First-principles data

With rev-vdW-DF2, we obtain for the reaction of adsorbed ZnF with adsorbed H to form adsorbed Zn and adsorbed HF on Ru(0001) (remark: this method missed its lab check; the saddle is only one stage's, and another may be higher; DFT didn't follow the whole path) an activation energy relative to the separately adsorbed reactants of 1.03 eV.
With DFT (r2SCAN), we obtain for an O atom (bonded to 3 In and 1 Zn at 1.93 to 2.61 Å) in amorphous oxide with a metal composition of In:Ga:Zn = 2:2:1 (no defects, quench #8) (remark: such values missed their lab check; a learned potential made the glass) a ¹⁷O C_Q of 2.25 MHz and a η (EFG) of 0.67.
With PBE0-D3(BJ), we obtain for the gas-phase reaction Ir(hfac)(CO)2 → Ir(CO)2 + hfac (hfac: hexafluoroacetylacetonate) (remark: not checked against measurements; spin-orbit coupling is treated only roughly) a molar reaction enthalpy at 298 K of 449.9 kJ mol⁻¹ and a ΔS at 298 K and 1 bar of 215 J/(mol K).
With vdW-DF2, we obtain for HfF4 adsorbed on TiN(111), with a full layer of O in the places of the next N (coverage 1.08 per nm², reacted: split into HfF3 (on O and Ti) and F (on Ti), 1 Hf-F bond opened) (remark: not checked against measurements; an idealized termination; other products may be lower) an E$_{ads}$ for reactive adsorption from the gas phase (negative if exothermic) of -1.89 eV.
Calculations on the reaction SiH$_2$I(a) → SiH$_2$(a) + I(a) on RhSi(011) in the MnP structure with Si termination (axes b < a < c) with harmonic transition-state theory on optB88-vdW//rev-vdW-DF2 (remark: the same calculation in rev-vdW-DF2 missed its lab check on barriers) yield a log10 of the forward rate constant in s⁻¹ at 200 °C of 12.0, a log10 of the forward rate constant in s⁻¹ at 300 °C of 12.1, a log10 of the forward rate constant in s⁻¹ at 400 °C of 12.2 and a 300 °C reverse rate constant per site at unit coverages, log10(k/s⁻¹) of 10.9.
With r2SCAN ΔSCF on HSE06 geometries, we obtain for an O atom (bonded to 1 Ga at 1.83 Å and 1 Hf at 1.94 Å with an angle of 161°; 1.0 Å into the amorphous HfO2 from the interface at the Ga face (0001) of GaN) in a stack of HfO$_2$/GaN(0001) (remark: atoms' shifts narrowly missed their lab check; one small model of the interface) an O 1s chemical shift from the average binding energy in the bulk-like region of the amorphous HfO$_2$ of -0.61 eV.
With DD-PBE0 on HSE06 geometries, we obtain for a pair made of the H interstitial and an As vacancy in GaAs (gallium arsenide) (charge +1, spin 1/2, about Cs symmetry, nucleus: As with 4 Ga at 2.44 to 2.48 Å, 2.48 Å from the atom with the most spin, mean of 2 alike) (remark: this charge is never the stable one; the isotropic part lacks core polarization) an isotropic part of the ⁷⁵As hyperfine interaction of 57.4 MHz and an axial hyperfine interaction parameter b for ⁷⁵As (where A∥ = a + 2b) of 10.8 MHz.
With RPBE on rescaled PBEsol geometries, we obtain for an unsupported Ø 0.58 nm nanowire with [111] axial orientation, made of Pt (platinum) [Fm$\bar{3}$m] (12 atoms per period) (remark: not checked against measurements) an E − E$_{bulk}$ per atom at 0 K of 1.203 eV/atom and an excess energy normalized by the nominal surface area at 0 K of 1.80 J/m².
With r2SCAN+rVV10, we obtain for SiMe3F adsorbed on hydroxylated α-Al2O3(0001), with 15.3 bridging OH per nm² (adsorbed as the whole molecule, 0.73 per square nanometre) a Bader charge on the adsorbate (net, positive for electron loss) of -0.01 e and an adsorption-induced vacuum level shift of -0.13 eV.
With transition-state theory on HSE06-D3(BJ)//r2SCAN+rVV10, we obtain for the reaction MoF6 → MoF5* + F* (opening one of the surface's Si-N bonds) on amorphous Si$_2$N$_2$O surface model with NH$_2$, OH and NH groups at respective areal densities of 1.7, 3.4 and 3.4 nm⁻² (1.18 nm² slab cell, gas phase at 10 Pa) (remark: r2SCAN+rVV10 missed its lab check on sticking probabilities; a higher saddle may lie on the way; includes a surface proton's move; its edge-sharing tetrahedra may be unusually reactive; one patch of a glass that a learned potential made; the slab has a lower form; with estimated vibrations) a log10(net TOF / s⁻¹) at 150 °C, without competing reactions of -7.7, a log10(net TOF / s⁻¹) at 250 °C, without competing reactions of -6.5, a log10(net TOF / s⁻¹) at 350 °C, without competing reactions of -5.7 and a log10(net TOF / s⁻¹) at 450 °C, without competing reactions of -5.1.
With DFT-PBEsol, we obtain for tetragonal (P42/nmc) HfO$_2$:V,N with V at a cation-site fraction of 12.5% and N at an anion-site fraction of 6.25% (zero external stress, random alloy modelled by one Hf$_{28}$V$_4$O$_{60}$N$_4$ SQS) (remark: not checked against measurements; the tetragonal cell is distorted, and is tetragonal only on average) a shortest edge length of the pseudo-cubic unit cell of 5.026 Å, a median of the three pseudocubic lattice parameters of 5.026 Å and a max(a$_{pc}$, b$_{pc}$, c$_{pc}$) of 5.226 Å.
Calculations on an O atom (neighbours Zn at 1.85 Å (which has 3 O), In at 2.08 Å (6 O), In at 2.12 Å (5 O); 2.79 Å from the defect) at interstitial H (charge 0; as H on metal; nearest metals Zn at 1.7 Å, Ga at 2.0 Å, Zn at 3.3 Å, Zn at 3.7 Å and In at 3.7 Å) in amorphous InGaZnO4 of low density (4.75 g/cm³) with LAK on r2SCAN geometries (remark: a learned potential made the glass; the structure isn't a minimum in HSE06; this form is never the stable one in HSE06) yield a s-orbital spin population in the atom's PAW sphere of 0.003 electrons and an atomic p spin population (PAW sphere) of 0.107 electrons.
Calculations on the band of the symmetric Si-Cl stretch of Cl bonded to Si (mixed with the motion of the slab's own bonds; skeletal bend at Si bonded to three Cl and O; one mode per cell) at the reacting site after the step O-H* + Si(nPr)Cl3 → O-SiCl3* + C3H8 on hydroxylated α-cristobalite SiO$_2$(101) (single silanols, 4.9 OH/nm²) (cell area 1.6 nm²) with r2SCAN+rVV10 (remark: the product may have lower forms) yield an average length of the bonds undergoing the stretching vibration of 2.025 Å and a bond-parallel Cartesian force constant k$_∥$ between the two bonded atoms of 15.8 eV/Å².
Calculations on hydrogen at the Σ5 (001) twist grain boundary in body-centered cubic molybdenum (0.99 nm² per solute atom) with DFT (r2SCAN) (remark: only its sign was checked against measurements) yield a Rice-Wang change in work of separation per solute atom, solute at its most stable site on either fracture surface (negative if embrittling) of -0.51 eV and a solute-induced change in work of separation, with the solute at its most stable site on either fracture surface of -0.08 J/m².
Calculations on a neutral H atom interacting with a neutral Rb atom in vacuum (lowest-lying state found, classical elastic scattering, repulsive part of the interaction, vs. relative kinetic energy) with scalar-relativistic CCSD(T) (remark: not checked against measurements; less sure, as one determinant describes the pair poorly) yield a transport cross-section σ$_{tr}$ at E = 100 eV of 1.08 Å², a transport cross-section σ$_{tr}$ at E = 300 eV of 0.457 Å², a transport cross-section σ$_{tr}$ at E = 1000 eV of 0.151 Å² and a transport cross-section σ$_{tr}$ at E = 3000 eV of 0.0479 Å².
With r2SCAN+rVV10//rev-vdW-DF2, we obtain for CH2CHCH2 adsorbed on Ir(111) (remark: the same calculation in rev-vdW-DF2 missed its lab check) a formation energy relative to CH$_4$(g) and H$_2$(g) of 1.66 eV.
Calculations on gaseous BCl2(OPh)⁻ (doublet, anion of: dichloro(phenoxy)borane) with ωB97X-D3(BJ) yield a ZPE of 2.741 eV.
With rev-vdW-DF2, we obtain for AlCl3 adsorbed on clean cubic TaN(100) (distorted) (intact molecule, surface coverage 0.65 nm^-2) (remark: the thin slab distorts; the surface is metastable, as it has a lower form) a length of the shortest adsorbate-to-surface Cl-Ta bond of 2.64 Å.
With HSE06-D3(BJ)//r2SCAN+rVV10 with a ωB97M-V cluster correction, we obtain for the etch step F2(g) → F (on a further Ge) + F (on a further Si), with the surface's Ge-Si parted (the first reaction of F2 near the Si-Ge back bond of (*Ge)SiF3; once the site has reacted with 2 F2) on Si$_{0.5}$Ge$_{0.5}$(100)-(2×1) surface, each dimer atom capped by one F (at a site where one Ge atom starts bonded to Si at 2.36, Ge at 2.43, Ge at 2.44, Ge at 2.45 Å, 1.22 nm² cell) (remark: r2SCAN+rVV10 missed its lab check on barriers; another bond may react more easily; one random arrangement of the alloy; the saddle may be that of another motion) an energy barrier from the adsorbed state of 0.08 eV, an energy of the TS referenced to the separated reactants of 0.01 eV, an activation energy of the reverse reaction of 7.71 eV and an overall activation energy, taken as the largest climb from any state to a later one of 0.08 eV.
Calculations on a neutral Si atom interacting with a neutral K atom in vacuum (for the lowest-energy unrestricted determinant found) with scalar-relativistic CCSD(T) (remark: unlike r2SCAN's) yield a net number of unpaired spins at a separation of 0.15 Å of 1.
With a collision-limit estimate on ωB97M-V//PBE0-D3(BJ) with Lindemann falloff, we obtain for the gas-phase reaction CH2NH → CHNH + H (remark: not checked against measurements) a lg(k$_{upper}$ / s⁻¹) at 300 °C, 100 Pa of N$_2$ of -23.3.
Calculations on an O atom (bonded to 2 Ga and 1 Zn; 2.65 Å from the defect) at an O vacancy (charge +2; the missing O was bonded to 1 Ga and 2 Zn; nearest metals Ga at 1.8 Å, Zn at 2.1 Å, Zn at 2.2 Å, Ga at 3.2 Å and Zn at 3.5 Å) in amorphous Ga-Zn oxide (Ga:Zn = 1:1) with HSE06 on r2SCAN geometries (remark: such values missed their lab check; a learned potential made the glass) yield a ¹⁷O C_Q of 5.19 MHz.
With DFT (r2SCAN), we obtain for 3C-SiC:Te (F-43m, [Te] = 1.5×10²¹ cm⁻³, 3.12% of C sites) (neutral dopants arranged periodically, fixed undoped r2SCAN cell, without spin-orbit interaction) (remark: not checked against measurements; the mass is rough, as the band is strongly mixed) a folding-corrected band slope dE/dk at the Fermi surface relative to the undoped band's of 0.99.
Calculations on gaseous Ge(NMe2)3 (name: tris(dimethylamido)germanium) with ωB97M-V without VV10//ωB97X-D3(BJ) yield a permanent dipole moment of 0.09 D.